Simulation summary

| formula | space group | case | functional | remark | result |
|---|---|---|---|---|---|
| vertically stacked bilayer of SnSSe over SnSe2 (SnSSe ordered S-Sn-Se from below) in AbC AbC stacking | - | sites labeled bottom to top, uppercase for anions and lowercase for cations, strained to the same lattice parameter | rev-vdW-DF2 | not checked against measurements; sensitive to the choice of valence shells | interlayer spacing between the facing atomic planes 2.844 Å |
| hydrogen loss from adsorbed CH3CH2CH3 (CH3CH2CH3* → CH3CHCH3* + H*) on the Ni/Si-terminated NiSi(010) slab with bulk axes b < a < c | - | - | optB88-vdW//rev-vdW-DF2 | the same calculation in rev-vdW-DF2 missed its lab check | activation barrier from the adsorbed reactant 1.30 eV; energy of the transition state relative to the gas-phase reactant 0.91 eV |
| amorphous Ga-Zn oxide (Ga:Zn = 2:1) | - | O atom (bonded to 3 Ga and 1 Zn; 2.70 Å from the defect) at an O vacancy (charge 0; the missing O was bonded to 3 Ga; nearest metals Ga at 1.5 Å, Ga at 1.9 Å, Ga at 2.2 Å, Ga at 3.1 Å and Zn at 3.4 Å) | LAK on r2SCAN geometries | such values missed their lab check; a learned potential made the glass; includes a lasting rearrangement of the glass | quadrupole coupling C_Q of ¹⁷O 2.15 MHz |
| copper | Fm-3m, no. 225 | ordered alloy formed by replacing 1 out of every 16 Cu atoms with Be, charge-neutral Cu15Be supercell (Im-3m) | GGA-PBEsol | - | mean lattice constant a (of the host's cell) 3.545 Å |
| hydroxylated m-HfO2(-111) with 2.3 terminal and 2.3 bridging OH groups per nm² | - | band of the bend of OH bonded to Hf and Ru (mixed with the antisymmetric Ru-C stretch of CH bonded to two C and Ru; the lower in wavenumber of 2 such; one mode per cell) at the reacting site after the step O-H* + Ru(EtCp)(dmpd) → O-Ru(EtCp)* + Hdmpd (dmpd = 2,4-dimethylpentadienyl), 1.3 nm² per periodic cell | r2SCAN+rVV10 | not checked against measurements; the product may have lower forms | infrared intensity (per cell, field normal to the surface) 8.8 km/mol |
| NO on the clean bixbyite In2O3(111) surface | - | associative (non-dissociative) adsorption at 0.56 nm⁻² | r2SCAN+rVV10 | not checked against measurements; a self-trapped state could be lower; the gap nearly closes, so it's sensitive to the cell and method | adsorption energy (negative if bound) -0.81 eV |
| cubic diamond (carbon) | - | Tc substitutional (Tc_C), charge +1, spin 1, about Td symmetry, nucleus: C with 3 C at 1.51 Å and 1 Tc at 1.84 Å, 1.84 Å from the atom with the most spin, mean of 4 alike | r2SCAN on HSE06 geometries | - | net spin on the atom (in its Voronoi cell) 0.019 electrons |
| corundum-type gallium oxide | - | Au interstitial (Au_i), under the most favourable growth conditions for the dopant, Δμ_Au = 0 eV relative to the elemental phase | r2SCAN with HSE06 band edges | a lower state may be missing; the guest may have taken a host atom's site; not checked against measurements | formation energy with Fermi level at valence band top (charge +2) 2.27 eV |
| In-Ga-Zn oxide (amorphous, 3:1:2 metal atomic ratio) | - | Zn atom (bonded to 4 O; to 5 O without the defect; 3.70 Å from the defect) at an O vacancy with one H 3.3 Å away (charge -1; as H on metal; the missing O was bonded to 3 In and 1 Zn; the metals nearest to the vacant site are In at 1.7 Å, In at 2.1 Å, In at 2.5 Å, In at 2.7 Å and Zn at 3.7 Å) | LAK on r2SCAN geometries | such values missed their lab check; a learned potential made the glass; it may ionize in a larger cell; metals trap two of the electrons, and in HSE06 such forms are almost never as stable as charge +1 | quadrupole coupling C_Q of ⁶⁷Zn -16.3 MHz |
| bilayer of WSiGeN4 (N-Ge-N-W-N-Si-N from the bottom) on MoSi2N4 in AbBcBbA BcCaCcB stacking | - | sites labeled bottom to top, uppercase for anions and lowercase for cations, strained to the same lattice parameter | optB86b-vdW | not checked against measurements | valence band maximum relative to the vacuum above -4.766 eV; conduction band minimum relative to the vacuum above -3.350 eV |
| C-type yttrium oxide | - | Y-site Si (Si_Y), 6-fold O-coordinated Y site, mean distance 2.28 Å, total magnetic moment 0 μB for q = -1 and 1 μB for q = -2, metastable configuration for q = -1 | HISS | it has rearranged away from the named sites; the host also self-traps holes; such values missed their lab check | emission width at 0 K (hole capture at charge -2) 0.52 eV |
| cleavage of hydrogen from surface-bound CH3CCH, with CH2CCH and H both staying adsorbed, on Ni2Al3(10-11) terminated by aluminum | - | - | RPBE//rev-vdW-DF2 | not checked against measurements | reaction energy (each species adsorbed separately) -0.04 eV |
| lone Zn adatom at a square-microfaceted A step on Pd(111) | - | - | GGA-PBEsol | the same calculation in r2SCAN+rVV10 missed its lab check on barriers | hopping barrier on the upper terrace 0.128 eV; hopping barrier along the step's foot 0.468 eV; barrier for descending the step by a hop, from its upper edge 0.376 eV; Ehrlich-Schwoebel barrier by a hop (descent saddle less terrace saddle) 0.285 eV; barrier for descending the step by exchange, from its upper edge 0.430 eV; Ehrlich-Schwoebel barrier by exchange (descent saddle less terrace saddle) 0.339 eV |
| polar orthorhombic (Pca21) ZrO2 with Ba on 6.25% of the cation sites and compensating vacancies on 3.12% of the O sites | - | clamped to the polar phase's (111) plane at -2% biaxial strain, in its own lowest orientation, one quasi-random Zr30Ba2O62 cell | HSE06 on r2SCAN+rVV10 geometries | not checked against measurements | calculated band gap (counting any defect levels) 5.2 eV |
| tantalum diboride | P6/mmm, no. 191 | interstitial F diffusion | PBEsol on rescaled r2SCAN geometries | not checked against measurements; the real crystal is probably full of vacancies, unlike this ideal one | migration barrier for diffusion in three dimensions (without zero-point energy) 1.24 eV; migration barrier for diffusion in three dimensions (with zero-point energy from r2SCAN) 1.22 eV |
| GeS2 (amorphous) | - | reaction Ge-S + HCl → Ge-Cl + H-S of one molecule with one Ge-S bond, one representative site, d(Ge–S) = 2.22 Å, ∠Ge–S–Ge = 106°, attacked Ge bound to 4 S, leaving S to 2 Ge | PBE0-D3(BJ) on r2SCAN+rVV10 geometries | not checked against measurements; a learned potential made the glass | energy of the molecule beside the bond before it reacts (relative to the free gas and the empty glass) -0.39 eV |
| bare (100) surface of TiN | - | ordered monolayer of the sulfonic acid C8H18O3S (R-SO3H → RSO3* + ½ H2, R = octyl), coverage 4.48 molecules nm⁻², 2 per surface cell | rev-vdW-DF2 | - | number of gauche bonds in the tails 0 per cell; mean number of bonds to the surface 2 per molecule; mean bond length from the molecule's O to the surface's Ti 2.08 Å |
| pristine (111) facet of Ir | - | ordered monolayer of the sulfonic acid C12H26O3S (R-SO3H → RSO3* + ½ H2, R = dodecyl), coverage 3.93 molecules nm⁻², 1 per surface cell | rev-vdW-DF2 | not checked against measurements | work function of the uncoated surface 5.78 eV |
| In-Ga-Zn oxide (amorphous, 1:4:1 metal atomic ratio) | - | O atom (bonded to 2 Ga and 1 Zn; 2.56 Å from the defect) at interstitial H (charge +1; as a hydroxyl; nearest metals Ga at 2.2 Å, Zn at 2.4 Å, Ga at 2.7 Å, In at 2.8 Å and In at 2.9 Å) | LAK on r2SCAN geometries | such values missed their lab check; a learned potential made the glass | quadrupole coupling C_Q of ¹⁷O 3.44 MHz |
| SiO2(101) (α-cristobalite) with 4.9 Si-H per nm² | - | C atom (in C2H5O2; bonded to 3 H and C) of reacted acetic acid (turned into C2H5O2 (with H from the slab, on Si)), surface concentration Γ = 0.61 nm⁻² | r2SCAN ΔSCF on r2SCAN+rVV10 geometries | its lab check passed, but had no case like this; other products may be lower | core-level C 1s binding energy (from the vacuum level of the adsorbate-free surface, calibrated to one measured line) 290.50 eV |
| (100)-oriented δ-ZnCl2 surface | - | reaction Zn(tfac)* + Cl* → Zn vacancy + ZnCl(tfac)(g) (tfac = trifluoroacetylacetonate) at a top Zn atom (originally bonded to 4 Cl), 1.82 nm² slab cell | rev-vdW-DF2//r2SCAN+rVV10 | not checked against measurements | desorption energy of the etch product 1.94 eV |
| SiH3N(CH3)2 adsorbed on the I-precovered Si-terminated C54-TiSi2(111) surface (5.9 I/nm²) | - | slab cell with a surface area of 1.36 nm² | optB88-vdW//rev-vdW-DF2 | the same calculation in rev-vdW-DF2 missed its lab check on clean surfaces; an adsorbed state may be short-lived; the layer has a lower arrangement that the search missed; it binds differently on the clean surface | change in adsorption energy from the clean surface (positive if weaker) 0.34 eV |
| CH4 adsorbed on fluorinated α-Al2O3(0001), with 5.1 terminal F and 5.1 bridging F per nm² | - | coverage 0.73 per nm², intact | r2SCAN+rVV10 | not checked against measurements | adsorption energy (negative if bound) -0.15 eV |
| Mg_5 cluster adsorbed on Pt(111) | - | unreacted adsorbed state | GGA-PBEsol | the same calculation in r2SCAN+rVV10 missed its lab check | energy of the heaped or upright form less the flat-lying form 1.55 eV |